First-principles data

## zinc-blende CdTe, germanium incorporated on the cadmium sublattice, ground-state structure at each charge state q
r²SCAN results
remark: not checked against measurements
isotropic elastic dipole in charge state 0 (positive for lattice expansion): 1.7 eV

## cubic BAs (space group F-43m), interstitial Be, in the lowest form on its migration path
GGA-PBEsol results
remark: not checked against measurements
triply degenerate eigenvalue of the elastic dipole tensor (q = +2, EF = Ev, > 0 for dilatation of the crystal): 6.2 eV